{"formula": "the reaction 5 TiCpCl3(g) + 3 SiCl4(g) + 16 H2(g) → Ti5Si3(s) + 5 CpH(g) + 27 HCl(g)", "xc": "optB88-vdW//rev-vdW-DF2", "remark": "this method missed its lab check, putting depositions too far uphill", "electronic energy change of the reaction, ΔE [eV]": 28.86, "free energy of reaction, ΔGr, at 200 °C and a partial pressure of 1 bar for each gas [eV]": 22.76, "free energy of reaction, ΔGr, at 300 °C and a partial pressure of 1 bar for each gas [eV]": 21.45, "free energy of reaction, ΔGr, at 400 °C and a partial pressure of 1 bar for each gas [eV]": 20.18}
{"formula": "reaction 3/2 Pt(s) + O2(g) → 1/2 Pt3O4(s)", "xc": "rev-vdW-DF2", "remark": "not checked against measurements", "electronic energy change of the reaction, ΔE [eV]": -1.89, "free energy of reaction, ΔGr, at 200 °C and a partial pressure of 1 bar for each gas [eV]": -0.94, "free energy of reaction, ΔGr, at 300 °C and a partial pressure of 1 bar for each gas [eV]": -0.76, "free energy of reaction, ΔGr, at 400 °C and a partial pressure of 1 bar for each gas [eV]": -0.57}
{"formula": "reaction of gaseous MoBr4 with 12 SiHCl3(g) to give solid MoSi2, 4 SiBrCl3(g), 6 SiCl4(g) and 6 H2(g)", "xc": "optB88-vdW//rev-vdW-DF2", "remark": "this method missed its lab check, putting depositions too far uphill", "electronic energy change of the reaction, ΔE [eV]": -2.63, "free energy of reaction, ΔGr, at 200 °C and a partial pressure of 1 bar for each gas [eV]": -3.47, "free energy of reaction, ΔGr, at 300 °C and a partial pressure of 1 bar for each gas [eV]": -3.60, "free energy of reaction, ΔGr, at 400 °C and a partial pressure of 1 bar for each gas [eV]": -3.73}
{"formula": "reaction ScCp3(g) + SiH4(g) → ScSi(s) + 3 CpH(g) + 1/2 H2(g)", "xc": "optB88-vdW//rev-vdW-DF2", "remark": "this method missed its lab check, putting depositions too far uphill", "electronic energy change of the reaction, ΔE [eV]": 1.59, "free energy of reaction, ΔGr, at 200 °C and a partial pressure of 1 bar for each gas [eV]": 0.52, "free energy of reaction, ΔGr, at 300 °C and a partial pressure of 1 bar for each gas [eV]": 0.28, "free energy of reaction, ΔGr, at 400 °C and a partial pressure of 1 bar for each gas [eV]": 0.05}
{"formula": "reaction 2 Ni(CH2CHCH2)Cp(g) + 7 Al(C2H5)3(g) → Ni2Al3(s) + 2 Al(CH2CHCH2)(C2H5)2(g) + 2 AlCp(g) + 17 C2H4(g) + 17/2 H2(g)", "xc": "rev-vdW-DF2", "remark": "this method missed its lab check, putting depositions too far uphill", "electronic energy change of the reaction, ΔE [eV]": 12.19, "free energy of reaction, ΔGr, at 200 °C and a partial pressure of 1 bar for each gas [eV]": -2.65, "free energy of reaction, ΔGr, at 300 °C and a partial pressure of 1 bar for each gas [eV]": -5.25, "free energy of reaction, ΔGr, at 400 °C and a partial pressure of 1 bar for each gas [eV]": -7.82}
{"formula": "reaction 5 MoO2Br2(g) + 18 SiH3N(CH3)2(g) → Mo5Si3(s) + 18 CH3NCH2(g) + 5 SiBr2(g) + 10 SiO(g) + 36 H2(g)", "xc": "r²SCAN+rVV10//rev-vdW-DF2", "remark": "this method missed its lab check, putting depositions too far uphill", "electronic energy change of the reaction, ΔE [eV]": 45.75, "free energy of reaction, ΔGr, at 200 °C and a partial pressure of 1 bar for each gas [eV]": 12.60, "free energy of reaction, ΔGr, at 300 °C and a partial pressure of 1 bar for each gas [eV]": 6.68, "free energy of reaction, ΔGr, at 400 °C and a partial pressure of 1 bar for each gas [eV]": 0.73}
{"formula": "reaction WOF4(g) + H2(g) + 4/3 NH3(g) → W(s) + 2/3 N2(g) + H2O(g) + 4 HF(g)", "xc": "optB88-vdW//rev-vdW-DF2", "remark": "this method missed its lab check, putting depositions too far uphill", "electronic energy change of the reaction, ΔE [eV]": 3.54, "free energy of reaction, ΔGr, at 200 °C and a partial pressure of 1 bar for each gas [eV]": 1.99, "free energy of reaction, ΔGr, at 300 °C and a partial pressure of 1 bar for each gas [eV]": 1.66, "free energy of reaction, ΔGr, at 400 °C and a partial pressure of 1 bar for each gas [eV]": 1.33}
{"formula": "reaction Co(acac)2(g) + 2 SiH3N(CH3)2(g) → CoSi2(s) + 6/5 CH2CCCCH2(g) + 2 CH3NCH2(g) + 4 CO(g) + 43/5 H2(g)", "case": "acac: acetylacetonate", "xc": "rev-vdW-DF2", "remark": "this method missed its lab check, putting depositions too far uphill", "electronic energy change of the reaction, ΔE [eV]": 11.78, "free energy of reaction, ΔGr, at 200 °C and a partial pressure of 1 bar for each gas [eV]": 1.49, "free energy of reaction, ΔGr, at 300 °C and a partial pressure of 1 bar for each gas [eV]": -0.27, "free energy of reaction, ΔGr, at 400 °C and a partial pressure of 1 bar for each gas [eV]": -2.04}
{"formula": "reaction Pt(CH2CHCH2)2(g) → Pt(s) + 7/2 C(s) + 5/2 CH4(g)", "xc": "rev-vdW-DF2", "remark": "this method missed its lab check, putting depositions too far uphill", "electronic energy change of the reaction, ΔE [eV]": -4.15, "free energy of reaction, ΔGr, at 200 °C and a partial pressure of 1 bar for each gas [eV]": -4.97, "free energy of reaction, ΔGr, at 300 °C and a partial pressure of 1 bar for each gas [eV]": -5.13, "free energy of reaction, ΔGr, at 400 °C and a partial pressure of 1 bar for each gas [eV]": -5.27}
{"formula": "reaction Cu(hfac)2(g) + HCOOH(g) → Cu(s) + 2 Hhfac(g) + CO2(g)", "case": "Hhfac: hexafluoroacetylacetone (enol), hfac: hexafluoroacetylacetonate", "xc": "r²SCAN+rVV10//rev-vdW-DF2", "remark": "this method missed its lab check, putting depositions too far uphill", "electronic energy change of the reaction, ΔE [eV]": -0.72, "free energy of reaction, ΔGr, at 200 °C and a partial pressure of 1 bar for each gas [eV]": -1.57, "free energy of reaction, ΔGr, at 300 °C and a partial pressure of 1 bar for each gas [eV]": -1.73, "free energy of reaction, ΔGr, at 400 °C and a partial pressure of 1 bar for each gas [eV]": -1.89}
{"formula": "reaction Ni(iPr-amd)2(g) + AlH(CH3)2(g) → NiAl(s) + HiPr-amd(g) + CH3CHCH2(g) + CH3CCH(g) + CH3CN(g) + HCN(g) + 5/2 H2(g) + CH4(g)", "case": "HiPr-amd: N,N'-diisopropylacetamidine, iPr-amd: N,N'-diisopropylacetamidinate", "xc": "rev-vdW-DF2", "remark": "this method missed its lab check, putting depositions too far uphill", "electronic energy change of the reaction, ΔE [eV]": 2.88, "free energy of reaction, ΔGr, at 200 °C and a partial pressure of 1 bar for each gas [eV]": -2.41, "free energy of reaction, ΔGr, at 300 °C and a partial pressure of 1 bar for each gas [eV]": -3.36, "free energy of reaction, ΔGr, at 400 °C and a partial pressure of 1 bar for each gas [eV]": -4.30}
{"formula": "reaction NiCp2(g) + H2(g) → Ni(s) + 2 CpH(g)", "xc": "r²SCAN+rVV10//rev-vdW-DF2", "remark": "this method missed its lab check, putting depositions too far uphill", "electronic energy change of the reaction, ΔE [eV]": -0.54, "free energy of reaction, ΔGr, at 200 °C and a partial pressure of 1 bar for each gas [eV]": -0.52, "free energy of reaction, ΔGr, at 300 °C and a partial pressure of 1 bar for each gas [eV]": -0.55, "free energy of reaction, ΔGr, at 400 °C and a partial pressure of 1 bar for each gas [eV]": -0.56}
{"formula": "reaction Hf(CH3O)(MeCp)2(CH3)(g) + SiH4(g) → HfSi(s) + 2 cyclo[C(CH2)CHCHCHCH](g) + HCHO(g) + 3 H2(g) + CH4(g)", "xc": "RPBE//rev-vdW-DF2", "remark": "this method missed its lab check, putting depositions too far uphill", "electronic energy change of the reaction, ΔE [eV]": 3.99, "free energy of reaction, ΔGr, at 200 °C and a partial pressure of 1 bar for each gas [eV]": 0.30, "free energy of reaction, ΔGr, at 300 °C and a partial pressure of 1 bar for each gas [eV]": -0.36, "free energy of reaction, ΔGr, at 400 °C and a partial pressure of 1 bar for each gas [eV]": -1.03}
{"formula": "Pt(PF3)4(g) + 4 H2O2(g) → Pt(s) + 4 POF3(g) + 4 H2O(g)", "xc": "rev-vdW-DF2", "remark": "this method missed its lab check, putting depositions too far uphill", "electronic energy change of the reaction, ΔE [eV]": -13.48, "free energy of reaction, ΔGr, at 200 °C and a partial pressure of 1 bar for each gas [eV]": -15.40, "free energy of reaction, ΔGr, at 300 °C and a partial pressure of 1 bar for each gas [eV]": -15.77, "free energy of reaction, ΔGr, at 400 °C and a partial pressure of 1 bar for each gas [eV]": -16.12}
{"formula": "the reaction 2 Ti(N(CH3)2)2Cl2(g) + 4 SiH2I2(g) → TiSi2(s) + TiCl4(g) + 2 SiI4(g) + 4 CH3NCH2(g) + 6 H2(g)", "xc": "optB88-vdW//rev-vdW-DF2", "remark": "this method missed its lab check, putting depositions too far uphill", "electronic energy change of the reaction, ΔE [eV]": 5.95, "free energy of reaction, ΔGr, at 200 °C and a partial pressure of 1 bar for each gas [eV]": 1.28, "free energy of reaction, ΔGr, at 300 °C and a partial pressure of 1 bar for each gas [eV]": 0.48, "free energy of reaction, ΔGr, at 400 °C and a partial pressure of 1 bar for each gas [eV]": -0.33}
{"formula": "reaction Mo(acac)3(g) + 3/4 (CH3)3CNH2(g) → Mo(s) + 3/4 CH3C(CH2)CH3(g) + 3/4 CH3CN(g) + 21/4 C2H4(g) + 3 CO2(g)", "case": "acac: acetylacetonate", "xc": "RPBE//rev-vdW-DF2", "remark": "this method missed its lab check, putting depositions too far uphill", "electronic energy change of the reaction, ΔE [eV]": 3.35, "free energy of reaction, ΔGr, at 200 °C and a partial pressure of 1 bar for each gas [eV]": -3.21, "free energy of reaction, ΔGr, at 300 °C and a partial pressure of 1 bar for each gas [eV]": -4.45, "free energy of reaction, ΔGr, at 400 °C and a partial pressure of 1 bar for each gas [eV]": -5.68}
{"formula": "the reaction TiCpCl3(g) + 2 SiHCl3(g) + 2 H2(g) → TiSi(s) + SiCl4(g) + CpH(g) + 5 HCl(g)", "xc": "r²SCAN+rVV10//rev-vdW-DF2", "remark": "this method missed its lab check, putting depositions too far uphill", "electronic energy change of the reaction, ΔE [eV]": 5.11, "free energy of reaction, ΔGr, at 200 °C and a partial pressure of 1 bar for each gas [eV]": 3.85, "free energy of reaction, ΔGr, at 300 °C and a partial pressure of 1 bar for each gas [eV]": 3.59, "free energy of reaction, ΔGr, at 400 °C and a partial pressure of 1 bar for each gas [eV]": 3.33}
{"formula": "reaction of gaseous Ni(CH2CHCH2)2 with 4 SiH4(g) to give solid NiSi2, 2 SiH3CH2CHCH2(g) and 5 H2(g)", "xc": "optB88-vdW//rev-vdW-DF2", "remark": "this method missed its lab check, putting depositions too far uphill", "electronic energy change of the reaction, ΔE [eV]": -2.37, "free energy of reaction, ΔGr, at 200 °C and a partial pressure of 1 bar for each gas [eV]": -3.54, "free energy of reaction, ΔGr, at 300 °C and a partial pressure of 1 bar for each gas [eV]": -3.77, "free energy of reaction, ΔGr, at 400 °C and a partial pressure of 1 bar for each gas [eV]": -4.01}
{"formula": "reaction Cu(acac)2(g) → Cu(s) + 9/2 C(s) + 2 CO2(g) + 7/2 CH4(g)", "case": "acac: acetylacetonate", "xc": "r²SCAN+rVV10//rev-vdW-DF2", "remark": "this method missed its lab check, putting depositions too far uphill", "electronic energy change of the reaction, ΔE [eV]": -3.21, "free energy of reaction, ΔGr, at 200 °C and a partial pressure of 1 bar for each gas [eV]": -6.17, "free energy of reaction, ΔGr, at 300 °C and a partial pressure of 1 bar for each gas [eV]": -6.73, "free energy of reaction, ΔGr, at 400 °C and a partial pressure of 1 bar for each gas [eV]": -7.27}
{"formula": "reaction 116/5 Ti5Si3(s) + Ti(CH3CH(CH3)O)4(g) → 87/5 Ti5Si4(s) + 14 TiH2(s) + 12 TiC(s) + 4 TiO(s)", "xc": "rev-vdW-DF2", "remark": "this method missed its lab check, putting depositions too far uphill", "electronic energy change of the reaction, ΔE [eV]": -30.49, "free energy of reaction, ΔGr, at 200 °C and a partial pressure of 1 bar for each gas [eV]": -29.00, "free energy of reaction, ΔGr, at 300 °C and a partial pressure of 1 bar for each gas [eV]": -28.20, "free energy of reaction, ΔGr, at 400 °C and a partial pressure of 1 bar for each gas [eV]": -27.38}
{"formula": "reaction Cu(P(CH3)3)(acac)(g) + 2 [AlH(CH3)2]2(g) → CuAl(s) + Al(acac)(CH3)2(g) + 2 Al(CH3)3(g) + P(CH3)3(g) + 2 H2(g)", "case": "acac: acetylacetonate", "xc": "rev-vdW-DF2", "remark": "this method missed its lab check, putting depositions too far uphill", "electronic energy change of the reaction, ΔE [eV]": -1.48, "free energy of reaction, ΔGr, at 200 °C and a partial pressure of 1 bar for each gas [eV]": -3.51, "free energy of reaction, ΔGr, at 300 °C and a partial pressure of 1 bar for each gas [eV]": -3.89, "free energy of reaction, ΔGr, at 400 °C and a partial pressure of 1 bar for each gas [eV]": -4.28}
{"formula": "the reaction 27 Mo2N(s) + Mo((CH3)3CN)2(N(CH3)2)2(g) → 12 Mo2C(s) + 31 MoN(s) + 15 H2(g)", "xc": "r²SCAN+rVV10//rev-vdW-DF2", "remark": "this method missed its lab check, putting depositions too far uphill", "electronic energy change of the reaction, ΔE [eV]": -5.77, "free energy of reaction, ΔGr, at 200 °C and a partial pressure of 1 bar for each gas [eV]": -15.10, "free energy of reaction, ΔGr, at 300 °C and a partial pressure of 1 bar for each gas [eV]": -16.34, "free energy of reaction, ΔGr, at 400 °C and a partial pressure of 1 bar for each gas [eV]": -17.57}
{"formula": "reaction IrCl(CO)3(g) + Zn(C2H5)2(g) → Ir(s) + Zn(C2H5)Cl(g) + 1/2 C2H4(g) + 1/2 C2H6(g) + 3 CO(g)", "xc": "r²SCAN+rVV10//rev-vdW-DF2", "remark": "this method missed its lab check, putting depositions too far uphill", "electronic energy change of the reaction, ΔE [eV]": 1.05, "free energy of reaction, ΔGr, at 200 °C and a partial pressure of 1 bar for each gas [eV]": -1.07, "free energy of reaction, ΔGr, at 300 °C and a partial pressure of 1 bar for each gas [eV]": -1.47, "free energy of reaction, ΔGr, at 400 °C and a partial pressure of 1 bar for each gas [eV]": -1.87}
{"formula": "reaction Ti(N(CH3)2)4(g) + 7 AlH3(N(CH3)3)(g) → Al3Ti(s) + 4 AlH2(N(CH3)2)(g) + 7 N(CH3)3(g) + 13/2 H2(g)", "xc": "optB88-vdW//rev-vdW-DF2", "remark": "this method missed its lab check, putting depositions too far uphill", "electronic energy change of the reaction, ΔE [eV]": 3.12, "free energy of reaction, ΔGr, at 200 °C and a partial pressure of 1 bar for each gas [eV]": -3.10, "free energy of reaction, ΔGr, at 300 °C and a partial pressure of 1 bar for each gas [eV]": -4.28, "free energy of reaction, ΔGr, at 400 °C and a partial pressure of 1 bar for each gas [eV]": -5.47}
{"formula": "reaction Rh(MeCp)(chd)(g) + 15/2 H2(g) → Rh(s) + C6H6(g) + 6 CH4(g)", "case": "chd: 1,3-cyclohexadiene", "xc": "RPBE//rev-vdW-DF2", "remark": "this method missed its lab check, putting depositions too far uphill", "electronic energy change of the reaction, ΔE [eV]": -7.59, "free energy of reaction, ΔGr, at 200 °C and a partial pressure of 1 bar for each gas [eV]": -6.11, "free energy of reaction, ΔGr, at 300 °C and a partial pressure of 1 bar for each gas [eV]": -6.03, "free energy of reaction, ΔGr, at 400 °C and a partial pressure of 1 bar for each gas [eV]": -5.91}
{"formula": "reaction 3 HfN(s) + NH3(g) → Hf3N4(s) + 3/2 H2(g)", "xc": "RPBE//rev-vdW-DF2", "remark": "not checked against measurements", "electronic energy change of the reaction, ΔE [eV]": 0.44, "free energy of reaction, ΔGr, at 200 °C and a partial pressure of 1 bar for each gas [eV]": 0.06, "free energy of reaction, ΔGr, at 300 °C and a partial pressure of 1 bar for each gas [eV]": 0.04, "free energy of reaction, ΔGr, at 400 °C and a partial pressure of 1 bar for each gas [eV]": 0.02}
{"formula": "reaction Ru(EtCp)2(g) + Al(CH3)3(g) → RuAl(s) + 14/3 CH3CCH(g) + 11/12 C2H4(g) + 7/6 CH4(g)", "xc": "RPBE//rev-vdW-DF2", "remark": "this method missed its lab check, putting depositions too far uphill", "electronic energy change of the reaction, ΔE [eV]": 6.04, "free energy of reaction, ΔGr, at 200 °C and a partial pressure of 1 bar for each gas [eV]": 1.88, "free energy of reaction, ΔGr, at 300 °C and a partial pressure of 1 bar for each gas [eV]": 1.09, "free energy of reaction, ΔGr, at 400 °C and a partial pressure of 1 bar for each gas [eV]": 0.31}
{"formula": "reaction Co(Me-amd)2(g) + 8 N2O(g) → Co(s) + 4 CO2(g) + 4 HCN(g) + 7 H2(g) + 8 N2(g)", "case": "Me-amd: N,N'-dimethylacetamidinate", "xc": "rev-vdW-DF2", "remark": "this method missed its lab check, putting depositions too far uphill", "electronic energy change of the reaction, ΔE [eV]": -11.48, "free energy of reaction, ΔGr, at 200 °C and a partial pressure of 1 bar for each gas [eV]": -22.59, "free energy of reaction, ΔGr, at 300 °C and a partial pressure of 1 bar for each gas [eV]": -24.47, "free energy of reaction, ΔGr, at 400 °C and a partial pressure of 1 bar for each gas [eV]": -26.39}
{"formula": "the reaction TaI5(g) + NH3(g) → TaN(s) + 3/2 H2(g) + 5/2 I2(g)", "xc": "optB88-vdW//rev-vdW-DF2", "remark": "this method missed its lab check, putting depositions too far uphill", "electronic energy change of the reaction, ΔE [eV]": 1.70, "free energy of reaction, ΔGr, at 200 °C and a partial pressure of 1 bar for each gas [eV]": 0.35, "free energy of reaction, ΔGr, at 300 °C and a partial pressure of 1 bar for each gas [eV]": 0.14, "free energy of reaction, ΔGr, at 400 °C and a partial pressure of 1 bar for each gas [eV]": -0.06}
{"formula": "reaction 3/2 [RhCl3]2(g) + 7/2 Si2H6(g) → Rh3Si4(s) + 3 SiHCl3(g) + 9 H2(g)", "xc": "optB88-vdW//rev-vdW-DF2", "remark": "this method missed its lab check, putting depositions too far uphill", "electronic energy change of the reaction, ΔE [eV]": -17.46, "free energy of reaction, ΔGr, at 200 °C and a partial pressure of 1 bar for each gas [eV]": -20.75, "free energy of reaction, ΔGr, at 300 °C and a partial pressure of 1 bar for each gas [eV]": -21.35, "free energy of reaction, ΔGr, at 400 °C and a partial pressure of 1 bar for each gas [eV]": -21.97}
{"formula": "reaction of gaseous HfCl4 with 8 SiH3Cl(g) to give solid HfSi2, 6 SiCl2(g) and 12 H2(g)", "xc": "RPBE//rev-vdW-DF2", "remark": "this method missed its lab check, putting depositions too far uphill", "electronic energy change of the reaction, ΔE [eV]": 8.92, "free energy of reaction, ΔGr, at 200 °C and a partial pressure of 1 bar for each gas [eV]": 3.08, "free energy of reaction, ΔGr, at 300 °C and a partial pressure of 1 bar for each gas [eV]": 2.00, "free energy of reaction, ΔGr, at 400 °C and a partial pressure of 1 bar for each gas [eV]": 0.91}
{"formula": "the reaction Sc(Me-amd)Cp2(g) + Al(N(CH3)2)3(g) → ScAl(s) + 15/2 C2H2(g) + 5 HCN(g) + 17/2 H2(g)", "case": "Me-amd: N,N'-dimethylacetamidinate", "xc": "RPBE//rev-vdW-DF2", "remark": "this method missed its lab check, putting depositions too far uphill", "electronic energy change of the reaction, ΔE [eV]": 27.62, "free energy of reaction, ΔGr, at 200 °C and a partial pressure of 1 bar for each gas [eV]": 11.44, "free energy of reaction, ΔGr, at 300 °C and a partial pressure of 1 bar for each gas [eV]": 8.66, "free energy of reaction, ΔGr, at 400 °C and a partial pressure of 1 bar for each gas [eV]": 5.85}